When rhombohedral scandium indium nitride (Sc4InN5) (#166) (-0.75% uniaxial strain along [11-20]) is calculated with PBEsol, the computed bandgap energy is 0.33 eV.